| crystal | space group | case | method | remark | formation enthalpy [eV] |
|---|---|---|---|---|---|
| In₄SbP₃ | P4̄3m | point defect V_{In}×, 32-atom supercell, referenced to the pure elements | r²SCAN+rVV10 | doubtful: it includes the strain energy of another functional's geometry | 3.2 |
| Si2CGe | Cm | neutral Si-on-C antisite (site 3 of 3), 36-atom cell, from the pure elements | PBE+D3(BJ) | doubtful: it includes the strain energy of another functional's geometry | 0.2 |
| SbFeO₃ | R3c | point defect V_{Sb}×, 30-atom supercell, referenced to the pure elements | PBE | doubtful: it includes the strain energy of another functional's geometry | 2.7 |
| Ti2Sn2S7Te | Pm | neutral S vacancy (site 7 of 7), 24-atom cell, from the pure elements | LDA | doubtful: it includes the strain energy of another functional's geometry | 2.0 |
| Hf₃SSe₂Te₃ | - | point defect V_{Te}× (site 2 of 3) in a sheet, 27-atom supercell, referenced to the pure elements | PBE | - | 2.4 |
| ZrSn₃O₈ | Immm | point defect V_{O}× (site 3 of 3), 24-atom supercell, referenced to the pure elements | PBE | doubtful: it includes the strain energy of another functional's geometry | 4.1 |
| chalcopyrite LiInTe₂ | I4̄2d | point defect Hᵢ×, 32-atom supercell, referenced to the pure elements | MACE-MPA-0 (machine-learned potential) | - | 0.8 |
| wurtzite AlP | - | point defect Hᵢ×, 36-atom cell, P-rich growth conditions | PBEsol | doubtful | 2.0 |
| Cu₂InGaO₄ | C2/m | point defect V_{Ga}×, 32-atom supercell, referenced to the pure elements | PBEsol | - | 5.7 |
| SiC | I4/mmm | point defect Si_{C}×, biaxially strained by +2% in the (001) plane, supercell of 32 atoms, silicon-rich | PBE | doubtful: it includes the strain energy of another functional's geometry | 5.5 |
| InAlAsSb | R3m | point defect V_{Al}×, 28-atom supercell, referenced to the pure elements | AM05 | doubtful: it includes the strain energy of another functional's geometry | 1.0 |
| TiIrO₄ | Cmmm | point defect V_{O}× (next to 1 Ir and 2 Ti), 24-atom supercell, referenced to the pure elements | SevenNet-0 (machine-learned potential) | - | 3.1 |